DFT results

compound	space group	system	method	remark	ΔE_sub [eV]
KAlTe2	I4/mcm	Si substituting for Al, under -2% of biaxial strain in the (001) plane, 1 in 8	PET-OMAD-S (machine-learned potential)	-	1.4
hexagonal ZrWCS	P-6m2, hexagonal	O at the S position (O(S)) (next to 6 Zr), 1 of 8 replaced	DFT-PBE	doubtful: it includes the strain energy of another functional's geometry	-1.2
orthorhombic ZnSiN2	Pna21	Ge substituting for Si, 1 in 8	PET-OMat-S (machine-learned potential)	-	2.5
hexagonal YRu3AlSi	P-6m2, hexagonal	Ti at the Y position (Ti(Y)), 1 of 6 replaced	DFT-PBEsol	-	2.0